Calculated properties

r2SCAN+rVV10 gives RuO4 adsorbed on a full inhibitor layer of HCOOH (bound by HCOOH → CHO2* + ½ H2; 6.7 per nm²), less one molecule per cell, on bare Cu(111) (1.48 nm² cell) a minimum O(molecule)–Cu(surface) distance of 1.89 Å, a vertical position of the precursor's Ru atom relative to the topmost non-hydrogen atom of the unperturbed layer, positive above of 0.3 Å and a net Bader charge on the adsorbed molecule of -1.14 e.